{"formula": "amorphous SiO2 surface at a coverage of 4.1 OH per nm²", "case": "C atom (in a molecule with no bond to the surface; bonded to 3 H and Si; one of 3 alike) of intact adsorbed SiMe3(OEt), coverage 0.69 per nm²", "xc": "r2SCAN on r2SCAN+rVV10 geometries", "remark": "one small patch, and a learned potential made the glass; the surface is metastable, as it has a lower form", "ground-state Bader charge of C [e]": -0.77, "Bader charge on C in the core-hole state, including the charge of the hole [e]": -1.40, "adsorbate Bader electron gain in the core-hole state (overstates charge transfer)": 0.05, "spread of the C 1s initial-state shifts across like atoms (highest minus lowest) [eV]": 0.19}